DFT results

[HSE06 ΔSCF on r2SCAN+rVV10 geometries] hydroxylated m-HfO2(001) at a bridging OH coverage of 7.6 nm⁻², C atom (in C7H12HfNO; bonded to H, 2 C and Hf; one of 5 alike) of the adsorbed product of the step O-Hf(C5H5)(NMe2)2* + H2O → O-Hf(C5H5)(NMe2)(OH)* + HNMe2 (earlier: HfCp(NMe2)3 binds at O-H and loses NMe2 as HNMe2), coverage 0.95 per nm² (remark: its lab check passed, but had no case like this; the product may have lower forms): BE(C 1s) relative to E_vac of the surface prior to adsorption (single-line experimental calibration) = 290.07 eV